Computed values

r²SCAN run on Rb2KZnF6 (space group I4/m) finished: site-resolved magnetic moment (Zn) = 0.28 Bohr magnetons
r2SCAN+U+rVV10 run on Rb3Cr2Cl7 (space group I4/mmm) finished: site-resolved magnetic moment (Cr) = 3.55 Bohr magnetons
r²SCAN run on U2PtAl3 (space group P6_3/mmc) finished: site-resolved magnetic moment (U) = 1.70 Bohr magnetons
r2SCAN+U+rVV10 run on Ag2PbCuBr6 (space group P1) finished: site-resolved magnetic moment (Cu) = 0.34 Bohr magnetons
r2SCAN+U+rVV10 run on RbTl3Cr2Cl9 (space group P-3m1) finished: site-resolved magnetic moment (Cr) = 3.08 Bohr magnetons
r²SCAN run on Li3Ce2MnSe6 (space group C2/m) finished: site-resolved magnetic moment (Ce) = 0.63 Bohr magnetons, site-resolved magnetic moment (Mn) = 4.46 Bohr magnetons
r2SCAN+U+rVV10 run on HgVBr3 (space group P-1) finished: site-resolved magnetic moment (V) = 1.89 Bohr magnetons
r²SCAN run on Ti5MnAl2 (space group I4/mmm) finished: site-resolved magnetic moment (Mn) = -1.95 Bohr magnetons